Simulation summary

rev-vdW-DF2 gives CH3NCH2(ads) on CoSi(100) with Co/Si termination (remark: this method missed its lab check) an adsorption energy E_ads (negative = bound) of -1.88 eV and a reaction energy to form it from the gases CH4, NH3 and H2 of 1.22 eV.
harmonic transition-state theory on rev-vdW-DF2 predicts that splitting of CH3NH* into co-products CH3* and NH* on the (111) face of iridium (remark: this method missed its lab check on barriers) has a log10(kf/s⁻¹) at 200 °C of -4.0, a log10(kf/s⁻¹) at 300 °C of -0.9, a log10(kf/s⁻¹) at 400 °C of 1.2 and a log10 of the reverse reaction rate per site in s⁻¹ at unit coverages and 300 °C of -5.0.